First-principles data

Formula; Space group; Case; experiment; Functional; Remark; Result
MgZn2O3; I-4m2; -; -; MS2; -; hole eff. mass (directional harmonic avg.) 0.703 m₀
tetragonal Al3P2Sb; I-4m2, No. 119; (001) plane strained biaxially by -0.8%; -; RPBE; doubtful; hole eff. mass (directional harmonic avg.) 0.377 m₀
tetragonal GaBP2; P-4m2, No. 115; -; -; GLLB-SC; -; hole eff. mass (directional harmonic avg.) 0.259 m₀
rhombohedral NaNCO; R3m, No. 160; (0001) plane strained biaxially by -1%; -; optB88-vdW; -; hole eff. mass (directional harmonic avg.) 2.344 m₀
1T-SnS2; -; (0001) plane strained biaxially by -1%; -; r2SCAN+D3(BJ); -; "hole eff. mass (directional harmonic avg.) 0.594 m₀; ΔE vs. the undeformed cell 2.500 meV per atom; mean in-plane stress σ∥ (positive = tensile) -1.730 GPa"
RbAg3Br4; Pm-3m; -; -; DFT (LDA); doubtful: the gap is so narrow that the bands may be inverted; hole eff. mass (directional harmonic avg.) 0.659 m₀
NaInO2; R-3m; +0.5% uniaxial strain along [0001]; -; mBJ; doubtful; hole eff. mass (directional harmonic avg.) 1.865 m₀
cubic CdSe; F-43m, No. 216; -; "CdSe (F-43m): Young's modulus = 53 GPa (film, on GaSb (211)B substrate, nanoindentation); CdSe (P63mc): hole mass = 0.6 m_e, shear modulus = 15.3 GPa"; DFT-PBEsol; -; "hole eff. mass (directional harmonic avg.) 0.130 m₀; polycrystalline shear modulus in the Voigt-Reuss-Hill approximation 15.31 GPa; Young's modulus E in the Hill approximation 41.86 GPa; elastic constant C11 63.95 GPa; elastic constant C12 46.71 GPa"
wurtzite AlN; P63mc; +1% biaxial strain in the (0001) plane; -; PBE+D3(BJ); -; "hole eff. mass (directional harmonic avg.) 0.658 m₀; ΔE vs. the undeformed cell 2.846 meV per atom; mean in-plane stress σ∥ (positive = tensile) 4.421 GPa"
akimotoite (MgSiO3); R-3, No. 148; at 12 GPa; -; GLLB-SC; -; hole eff. mass (directional harmonic avg.) 2.636 m₀
K3AgCl4; Pm-3m; -; -; PBE+D4; doubtful; hole eff. mass (directional harmonic avg.) 1.036 m₀
cubic ordered Rb0.75K0.25I; Pm-3m, No. 221; -; -; DFT-PBEsol; -; "hole eff. mass (directional harmonic avg.) 1.034 m₀; polycrystalline shear modulus in the Voigt-Reuss-Hill approximation 5.44 GPa; Young's modulus E in the Hill approximation 14.06 GPa; frequency of the highest optical mode at Γ in the computed cell 82.82 cm⁻¹; enthalpy of mixing ΔH_mix from the Fm-3m end members KI and RbI 4.007 meV per atom; ν (Hill average) 0.293"
calcite CaCO3; R-3c; at 10 GPa; -; DFT-PBE; -; hole eff. mass (directional harmonic avg.) 2.355 m₀
cubic FeVP; F-43m, No. 216; -; -; DFT-PBEsol; doubtful: the gap is so narrow that the bands may be inverted; hole eff. mass (directional harmonic avg.) 0.996 m₀
rutile SnO2; P42/mnm; -0.75% biaxial strain in the (001) plane; -; LDA (VWN); -; hole eff. mass (directional harmonic avg.) 1.368 m₀
BSb; F-43m; -; -; DFT-PBEsol; -; "hole eff. mass (directional harmonic avg.) 0.203 m₀; frequency of the highest optical mode at Γ in the computed cell 629.8 cm⁻¹"